Calculated properties

InBi2Te4 (R-3m), R-3m order with 40% unlike pairs by rev-vdW-DF2 → cell volume per atom 33.3 Å^3/atom
LaB4C4 (P-6m2), +2.4% biaxial strain in the (0001) plane by PET-MAD-S 1.6 (machine-learned potential) → cell volume per atom 13.3 Å^3/atom